Computed values

MoSi2 [I4/mmm], Pt on Si's site | r2SCAN | partial charge on platinum from Bader analysis -1.36 e | local magnetic moment on Pt 0.0 Bohr magnetons | defect relaxation volume 6.3 Å^3 | d_min(Pt-Si) 2.49 Å | d_min(Pt-Mo) 2.68 Å
ZrN [Fm-3m], Pt migration by the interstitial mechanism | r2SCAN | QTAIM (Bader) net atomic charge of Pt at the saddle point -0.31 e | local magnetic moment on Pt in the transition state 0.0 Bohr magnetons | relaxation volume at the saddle point 28.7 Å^3 | shortest Pt–N separation in the transition-state geometry 2.17 Å | shortest Pt–Zr separation in the transition-state geometry 2.38 Å
one Pt atom on free-standing graphene with a trivacancy, where it lands | r2SCAN+rVV10 | atoms-in-molecules (AIM) charge on Pt 0.55 e | site-projected moment of Pt (Hirshfeld scheme) 0.00 Bohr magnetons | net magnetic moment (spin) 0 Bohr magnetons | d_min(Pt–C) 2.01 Å
bare Pt(111) slab, surface Pt atom (bonded to 9 Pt, and to C and Mo of the adsorbate; 0.1 Å above the adsorbate-free surface's top heavy atom) beside the adsorbed product of the step Mo(CO)6 → Mo(CO)5* + CO*, surface concentration Γ = 0.94 nm⁻² | r2SCAN on r2SCAN+rVV10 geometries (remark: the program warned about the relaxation's electronic state; the product may have lower forms) | atoms-in-molecules (AIM) charge on Pt in the ground state -0.09 e | Bader atomic charge q(Pt) in the core-hole final state, hole charge counted -0.03 e
cubic RhAl [Pm-3m, cubic], platinum on a rhodium site at an antiphase domain boundary lying on (110), displacement vector 1/2[1-11], after lateral displacement from the ideal structure | r2SCAN | platinum Bader net charge at the nearest site to the fault plane -2.36 e | d_min(Pt–X) at the site nearest the fault plane, X = any neighboring atom 2.567 Å | Q_Bader(Pt), far from the fault -2.41 e | nearest-neighbor distance of Pt far from the fault 2.616 Å | relaxation volume far from the fault 2.2 Å^3
orthorhombic NiSi [Pnma, orthorhombic], platinum substitutional on nickel | r2SCAN | partial charge on platinum from Bader analysis -1.71 e | local magnetic moment on Pt 0.0 Bohr magnetons | defect relaxation volume 7.1 Å^3 | d_min(Pt-Si) 2.36 Å | d_min(Pt-Ni) 2.66 Å
one Pt atom on a free-standing GaS monolayer missing one S atom from its upper face, as adsorbed, bottom-side approach | r2SCAN+rVV10 | atoms-in-molecules (AIM) charge on Pt -0.26 e | site-projected moment of Pt (Hirshfeld scheme) 0.00 Bohr magnetons | net magnetic moment (spin) 0 Bohr magnetons | d_min(Pt–S) 2.27 Å | d_min(Pt–Ga) 2.31 Å
orthorhombic TiSi2 [Fddd, orthorhombic], vacancy-assisted platinum migration, substitutional on the Si site, paired with V_Si, lattice parameters a < b < c | r2SCAN | QTAIM charge of Pt in the ground-state configuration -1.55 e | magnetic moment of Pt in the lowest-energy state 0.0 Bohr magnetons | defect relaxation volume in the ground state 2.4 Å^3 | closest Pt-Si contact in the lowest-energy structure 2.50 Å | closest Pt-Ti contact in the lowest-energy structure 2.56 Å
cubic NiAl [Pm-3m, cubic], platinum substitutional on nickel | r2SCAN | partial charge on platinum from Bader analysis -3.08 e | local magnetic moment on Pt 0.0 Bohr magnetons | defect relaxation volume 6.0 Å^3 | d_min(Pt-Al) 2.55 Å | d_min(Pt-Ni) 2.86 Å
Si [Fd-3m], interstitial Pt at the extrinsic stacking fault on (111), charge 0 | r2SCAN (VASP) | q_Bader(Pt) at the lowest-energy site in or beside the fault -1.4 e | distance from Pt to its nearest Si neighbor at the most energetically favorable site within or next to the fault 2.389 Å | Q_Bader(Pt), far from the fault -1.4 e | smallest platinum–silicon separation well away from the fault 2.399 Å | relaxation volume far from the fault 14.0 Å^3
cubic RuAl [Pm-3m, cubic], vacancy-assisted platinum migration, substituting for Ru, as a complex with a vacant Ru site | r2SCAN | QTAIM (Bader) net atomic charge of Pt at the saddle point -1.91 e | local magnetic moment on Pt in the transition state 0.0 Bohr magnetons | relaxation volume at the saddle point 4.3 Å^3 | shortest Pt–Al separation in the transition-state geometry 2.40 Å
one Pt atom on free-standing pristine monolayer InSe, where it lands | r2SCAN+rVV10 | atoms-in-molecules (AIM) charge on Pt -0.44 e | site-projected moment of Pt (Hirshfeld scheme) 0.00 Bohr magnetons | net magnetic moment (spin) 0 Bohr magnetons | d_min(Pt–Se) 2.41 Å | d_min(Pt–In) 2.51 Å